- Hf₄STe₉Zr (Cm), isolated sheet, number of layers: 1: r2SCAN+D3(BJ) mean NN distance 2.813 Å, out-of-plane distance between the outermost atoms 3.751 Å, a-axis length 3.950 Å, cell length b 34.22 Å
- SrLa7 (Immm), (100) surface, 5.5 Å film: r²SCAN mean NN distance 3.585 Å, vertical distance between the film's topmost and bottommost nuclei 4.227 Å, shortest interatomic distance d_min 3.439 Å
- Ba₅Sr₂ intermetallic, (112̄0) thin film, approximately 10 Å thick, {110} in cubic notation, with potassium replacing the outermost barium: GGA-PBEsol mean NN distance 4.073 Å, out-of-plane distance between the outermost atoms 7.536 Å, substituent–host nearest-neighbor distance in the film 4.204 Å
- NbWMo₂ intermetallic (Immm), (100)-oriented surface, slab thickness = 9.5 Å: r²SCAN mean NN distance 2.621 Å, vertical distance between the film's topmost and bottommost nuclei 8.127 Å, shortest interatomic distance d_min 2.454 Å
- Sc₅PtAu₄ intermetallic (P4/mmm), (110)-oriented surface, slab thickness = 9.4 Å: r²SCAN mean NN distance 2.791 Å, vertical distance between the film's topmost and bottommost nuclei 7.449 Å, shortest interatomic distance d_min 2.656 Å
- Sr6ZnBi2 (P-62m), (10-10) surface, 22.9 Å film: GGA-PBEsol mean NN distance 3.382 Å, vertical distance between the film's topmost and bottommost nuclei 21.45 Å, shortest interatomic distance d_min 3.268 Å
- Co2AgSn4 (R-3m), (0001) surface, 9.0 Å film: r²SCAN mean NN distance 2.601 Å, vertical distance between the film's topmost and bottommost nuclei 7.184 Å, shortest interatomic distance d_min 2.576 Å
- cesium magnesium chloride (Cs₂MgCl₄) (I4/mmm), (100)-oriented surface, slab thickness = 7.6 Å: HSE mean NN distance 2.781 Å, vertical distance between the film's topmost and bottommost nuclei 5.381 Å, shortest interatomic distance d_min 2.434 Å
- cadmium tin telluride (CdSn₄Te₅) (I4/m), (100)-oriented surface, slab thickness = 4.9 Å: GGA-PBEsol mean NN distance 2.909 Å, vertical distance between the film's topmost and bottommost nuclei 4.124 Å, shortest interatomic distance d_min 2.882 Å
- SrLa₅Ag₆ intermetallic, (010) thin film, approximately 8 Å thick, {110} in cubic notation, with magnesium replacing the outermost silver: GGA-PBEsol mean NN distance 3.204 Å, out-of-plane distance between the outermost atoms 6.218 Å, substituent–host nearest-neighbor distance in the film 3.300 Å
- Nb₁₁Mo intermetallic (Cmmm), (010)-oriented surface, slab thickness = 6.9 Å: r²SCAN mean NN distance 2.788 Å, vertical distance between the film's topmost and bottommost nuclei 4.591 Å, shortest interatomic distance d_min 2.760 Å
- Cd₂MgSTe₂(010) surface (Imm2), slab thickness = 6.6 Å: HSE mean NN distance 2.616 Å, vertical distance between the film's topmost and bottommost nuclei 4.741 Å, shortest interatomic distance d_min 2.546 Å
- Hf2MnIn (P4/mmm), (110) surface, 8.9 Å film: r²SCAN mean NN distance 2.730 Å, vertical distance between the film's topmost and bottommost nuclei 7.249 Å, shortest interatomic distance d_min 2.515 Å
- potassium strontium antimonide (KSrSb) (P6₃/mmc), (101̄0)-oriented surface, slab thickness = 5.0 Å: r²SCAN mean NN distance 3.337 Å, vertical distance between the film's topmost and bottommost nuclei 3.583 Å, shortest interatomic distance d_min 3.207 Å
- MoNi4 (I4/m), (100) surface, 5.7 Å film: r²SCAN mean NN distance 2.397 Å, vertical distance between the film's topmost and bottommost nuclei 4.689 Å, shortest interatomic distance d_min 2.360 Å
- Pt3Ni, (100) film, about 8 Å thick, with Co for the outermost Ni: GGA-PBEsol mean NN distance 2.629 Å, out-of-plane distance between the outermost atoms 5.714 Å, substituent–host nearest-neighbor distance in the film 2.578 Å
- mercury thallium sulfide (HgTl₄S₂) (P1̄), (100)-oriented surface, slab thickness = 7.8 Å: r²SCAN mean NN distance 2.867 Å, vertical distance between the film's topmost and bottommost nuclei 6.420 Å, shortest interatomic distance d_min 2.756 Å
- silver manganese selenide (AgMnSe₂) (R3m), (112̄0)-oriented surface, slab thickness = 3.7 Å: GGA-PBEsol (remark: not the ground state) mean NN distance 2.420 Å, vertical distance between the film's topmost and bottommost nuclei 2.628 Å, shortest interatomic distance d_min 2.344 Å
- Pt₄AuSn intermetallic (P2₁/m), (001)-oriented surface, slab thickness = 20.8 Å: r²SCAN mean NN distance 2.782 Å, vertical distance between the film's topmost and bottommost nuclei 18.90 Å, shortest interatomic distance d_min 2.745 Å
- S₅Sc₆Se(010) surface (C2/m), slab thickness = 11.0 Å: r²SCAN mean NN distance 2.520 Å, vertical distance between the film's topmost and bottommost nuclei 9.442 Å, shortest interatomic distance d_min 2.421 Å
- CF₂Sc₂ (P3̄m1), isolated sheet, number of layers: 1: HSE06+D3 mean NN distance 2.213 Å, out-of-plane distance between the outermost atoms 4.790 Å, a-axis length 3.262 Å
- L12 Ni3Ge (Pm-3m), (311) surface, 6.4 Å film: r²SCAN mean NN distance 2.353 Å, vertical distance between the film's topmost and bottommost nuclei 5.164 Å, shortest interatomic distance d_min 2.332 Å
- Sc₄InAl intermetallic (P6̄m2), (112̄0)-oriented surface, slab thickness = 9.8 Å: r²SCAN mean NN distance 2.941 Å, vertical distance between the film's topmost and bottommost nuclei 7.849 Å, shortest interatomic distance d_min 2.836 Å
- Ca₂Rh intermetallic (I4/mcm), (101)-oriented surface, slab thickness = 11.5 Å: r²SCAN mean NN distance 2.836 Å, vertical distance between the film's topmost and bottommost nuclei 10.08 Å, shortest interatomic distance d_min 2.686 Å
- Ti₃Ir intermetallic (Fm3̄m), (110)-oriented surface, slab thickness = 11.0 Å: r²SCAN mean NN distance 2.636 Å, vertical distance between the film's topmost and bottommost nuclei 9.162 Å, shortest interatomic distance d_min 2.524 Å
- YCo2In (Pmma), (001) surface, 21.2 Å film: GGA-PBEsol mean NN distance 2.523 Å, vertical distance between the film's topmost and bottommost nuclei 18.93 Å, shortest interatomic distance d_min 2.395 Å
- LaScAgGa intermetallic (F4̄3m), (110)-oriented surface, slab thickness = 10.1 Å: r²SCAN mean NN distance 2.945 Å, vertical distance between the film's topmost and bottommost nuclei 8.431 Å, shortest interatomic distance d_min 2.818 Å
- Rb2ReI6 (Fm-3m), (111) surface, 13.0 Å film: HSE (remark: not the ground state) mean NN distance 2.993 Å, vertical distance between the film's topmost and bottommost nuclei 9.858 Å, shortest interatomic distance d_min 2.720 Å
- lisiguangite (BiCuPtS₃), (001)-oriented surface, slab thickness = 18.7 Å: HSE mean NN distance 2.349 Å, vertical distance between the film's topmost and bottommost nuclei 17.07 Å, shortest interatomic distance d_min 2.224 Å
- Rh₅Sn intermetallic (C2/m), (010)-oriented surface, slab thickness = 7.8 Å: r²SCAN mean NN distance 2.655 Å, vertical distance between the film's topmost and bottommost nuclei 6.206 Å, shortest interatomic distance d_min 2.631 Å
- rock-salt silver(I) fluoride(001) surface (Fm3̄m), slab thickness = 7.3 Å: GGA-PBEsol mean NN distance 2.437 Å, vertical distance between the film's topmost and bottommost nuclei 5.029 Å, shortest interatomic distance d_min 2.428 Å
- vanadium boride (V₃B₂) (P4/mbm), (100)-oriented surface, slab thickness = 5.7 Å: r²SCAN mean NN distance 2.022 Å, vertical distance between the film's topmost and bottommost nuclei 4.578 Å, shortest interatomic distance d_min 1.732 Å